Calculated properties

r²SCAN+U predicts that AlGeTaO6 (space group P2/c) has a volume of 10.2 Å³ per atom.